Computed values

Sr2Sb2Se5 (Ima2, no. 46) was studied in r2SCAN+rVV10, where its principal EFG component Vzz at the Sr site equals -4.20 ×10²¹ V/m², its asymmetry parameter η of the Sr EFG tensor equals 0.48, its absolute value of the nuclear quadrupole coupling constant of strontium equals 31.0 MHz and its highest pure quadrupole resonance frequency of strontium equals 5.06 MHz.

Within DFT (r2SCAN), Co2FeSi (P4/mmm, no. 123) is found to have a principal EFG component Vzz at the Si site of 1.89 ×10²¹ V/m² and an asymmetry parameter η of the Si EFG tensor of 0.00.

La2SiTe (P6_3/mmc, no. 194) was studied in r2SCAN+rVV10, where its principal EFG component Vzz at the Te site equals 0.90 ×10²¹ V/m² and its asymmetry parameter η of the Te EFG tensor equals 0.00.

MnGaTaO6 (P42nm) was studied in r2SCAN+U, where its principal EFG component Vzz at the Mn site equals -0.53 ×10²¹ V/m², its asymmetry parameter η of the Mn EFG tensor equals 0.13, its absolute value of the nuclear quadrupole coupling constant of manganese equals 4.23 MHz, its highest pure quadrupole resonance frequency of manganese equals 1.26 MHz, its principal EFG component Vzz at the Ga site equals -1.57 ×10²¹ V/m² and its asymmetry parameter η of the Ga EFG tensor equals 0.31.